B on Ga's site next to Sc on Ga's site in wurtzite GaN (P63mc) (charge 0, Cs symmetry, local vibrational mode: the 5th highest of 6, in a phonon gap) was studied in r²SCAN (remark: its lab check passed, but had no case like this), where its Δω_harm (¹¹B→¹⁰B at defect B) equals 1.9 1/cm and its change in harmonic vibrational frequency upon ¹⁵N labeling of one ¹⁴N located 1.75 Å from the B of the defect equals -8.9 1/cm. Within r²SCAN, Ca on Zr's site next to N on O's site in monoclinic ZrO2 (P21/c) (charge +3, at a 3-fold site of O, C1 symmetry, local vibrational mode: the 3rd highest of 3) (remark: its lab check passed, but had no case like this; the structure may be metastable in r2SCAN) is found to have a Δω_harm (¹⁴N → ¹⁵N at the defect N) of -4.3 1/cm. The Si_In–Be_In complex in indium monophosphide (InP) (charge 0, Cs symmetry, local vibrational mode: the 2nd highest of 12 found about its light atoms) was studied in r²SCAN (remark: further local modes may be missing; the cell may be too small), where its ²⁸Si→³⁰Si isotope shift of the harmonic frequency for the defect's Si atom equals -0.7 1/cm. Within r²SCAN, interstitial H next to interstitial H in 3C-SiC (F-43m) (3C polytype, charge 0, Cs symmetry, local vibrational mode: the 5th highest of 5, in a phonon gap) (remark: its lab check passed, but had no case like this) is found to have a harmonic isotopic wavenumber shift for H → D substitution at both H sites of the defect of -26.1 1/cm, a harmonic isotopic frequency ratio ω_H/ω_D (D substituted at both H sites of the defect) of 1.039 and an isotopic shift Δω in the harmonic approximation (¹³C relative to ¹²C at a site 1.08 Å from the H of the defect) of -12.3 1/cm. Within r²SCAN, the O_i–La_Al complex in alpha-aluminum(III) oxide (#167) (charge 0, C1 symmetry, local vibrational mode: the highest of 2, mainly a stretch of O-O) (remark: its lab check passed, but had no case like this) is found to have an isotopic shift in harmonic frequency when the defect's ¹⁶O is replaced by ¹⁸O of -31.3 1/cm and an isotopic shift in harmonic frequency on substituting ¹⁸O for ¹⁶O at a site 1.43 Å from the defect's O of -26.4 1/cm. Within r²SCAN, the H_i–Si_La complex in hexagonal lanthanum sesquioxide (charge 0, Cs symmetry, local vibrational mode: the 3rd highest of 7, shared by the defect's H and Si) (remark: its lab check passed, but had no case like this) is found to have a Δω_harm (H→D at the defect) of -5.1 1/cm, a harmonic frequency ratio r = ω(H)/ω(D) for deuterium substitution of the defect's hydrogen of 1.006, a ²⁸Si→³⁰Si isotope shift of the harmonic frequency for the defect's Si atom of -10.6 1/cm and a harmonic isotopic shift on replacing ¹⁶O with ¹⁸O at a site 1.65 Å from the defect's Si of -14.6 1/cm. The Ta_Hf–N_O complex in o-hafnium(IV) oxide (#29) (charge +2, at a 3-fold site of O, C1 symmetry, local vibrational mode: the only one) was studied in r²SCAN (remark: its lab check passed, but had no case like this; may lie within the host's longitudinal optical band), where its Δω_harm (¹⁴N → ¹⁵N at the defect N) equals -10.5 1/cm and its harmonic isotopic shift on replacing ¹⁶O with ¹⁸O at a site 1.55 Å from the defect's N equals -14.0 1/cm. The Cu_Ga–B_Ga complex in gallium monoarsenide (GaAs) (charge -1, Cs symmetry, local vibrational mode: the 3rd highest of 3) was studied in r²SCAN (remark: a nearby empty level may soften the modes too much), where its Δω_harm (¹¹B→¹⁰B at defect B) equals 21.6 1/cm. Within r²SCAN, the O_P–N_P complex in gallium monophosphide (GaP) (charge +1, Cs symmetry, local vibrational mode: the 3rd highest of 6, shared by the defect's N and O) is found to have a Δω_harm (¹⁴N → ¹⁵N at the defect N) of -7.4 1/cm and an isotopic shift in harmonic frequency when the defect's ¹⁶O is replaced by ¹⁸O of -2.1 1/cm.